Computed values

At the LAK on r²SCAN geometries level, a Ga atom (bonded to 5 O at 1.82 to 2.11 Å) in amorphous InGaZnO4 (defect-free, quenched sample 5) (remark: such values missed their lab check; a learned potential made the glass) shows a NQCC C_Q for Ga-71 of -18.2 MHz.